First-principles data

At the r2SCAN level, the Hf-C pair (Hf_{Al}–C_{N}) in w-aluminum nitride (ground-state structure at each charge state q) (remark: not checked against measurements) shows a relaxation volume in charge state +1 with the Fermi level at the valence band maximum of 10.9 Å^3, a relaxation volume (charge state +1, electron reservoir at the CBM) of 17.6 Å^3, a change in formation energy per unit tensile biaxial strain in the (001) plane for charge state +1 with the Fermi level at the valence band maximum of -231 meV/% and a linear coefficient of E_f(ε) for uniaxial stress in the [100] direction, ε > 0 in tension, charge state +1, εF at the VBM of -82 meV/%.
According to r2SCAN, the Sc-O pair (Sc_{Si}–O_{C}) in 4H-silicon carbide in No. 186 (ground-state structure at each charge state q) (remark: not checked against measurements) has a relaxation volume in charge state +1 with the Fermi level at the valence band maximum of 6.3 Å^3, a relaxation volume (charge state +1, electron reservoir at the CBM) of 6.7 Å^3, a change in formation energy per unit tensile biaxial strain in the (001) plane for charge state +1 with the Fermi level at the valence band maximum of -262 meV/%, a strain derivative of the defect formation energy for uniaxial stress along [100] (tensile strain positive), charge state +1, EF at the VBM, minimum over defect orientations of -123 meV/% and a max. dE_f/dε over orientations (uniaxial stress ∥ [100], tensile ε > 0, q = +1, EF = E_VBM) of -67 meV/%.
According to r2SCAN, the Li-Fe pair (Li_{Ga}–Fe_{Ga}) in wurtzite gallium nitride in No. 186 (ground-state structure at each charge state q) (remark: the spin is unsure; not checked against measurements) has a defect relaxation volume for q = 0 of 0.7 Å^3, a slope of the defect formation energy versus biaxial strain in the (001) plane (tensile positive) for charge state 0 of -10 meV/%, a dE_f/dε for uniaxial stress ∥ [100] (ε > 0 in tension, q = 0, min. over orientations) of -13 meV/% and a maximum ∂E_form/∂ε over orientations, uniaxial tension along [100] with lateral relaxation, charge state 0 of 16 meV/%.
According to r2SCAN, the Mg-F pair (Mg_{Al}–F_{O}) in theta-alumina (ground-state structure at each charge state q) (remark: not checked against measurements) has a defect relaxation volume for q = 0 of 5.4 Å^3, a slope of the defect formation energy versus biaxial strain in the (001) plane (tensile positive) for charge state 0 of -121 meV/% and a dE_f/dε (uniaxial stress ∥ [100], tensile ε > 0, q = 0) of -24 meV/%.
At the r2SCAN level, Arᵢ diffusion in tantalum nitride in No. 189 (argon substitutes for and ejects a lattice nitrogen atom during migration, bottleneck saddle for 3D percolation, 4 Ta and 6 N around Ar, host N pushed off the lattice sites) (remark: rough, from a coarse k-mesh) shows a defect relaxation volume of 21.8 Å^3.
According to PBEsol, interstitial Br in wurtzite ZnO in P63mc (in the lowest form on its migration path) (remark: a rival form or path lies close; not checked against measurements) has a relaxation volume in charge state -1 with the Fermi level at the valence band maximum of 23.1 Å^3 and a relaxation volume (charge state -1, electron reservoir at the CBM) of 21.6 Å^3.